Computed values

We ran GGA-PBEsol on diffusion of the pair of substitutional Ta and a vacancy on Al sites along the Σ5 (310)[001] symmetric tilt grain boundary in CsCl-type IrAl (remark: not checked against measurements) and found that its E_seg relative to the same defect in bulk IrAl (negative = bound) is -1.22 eV.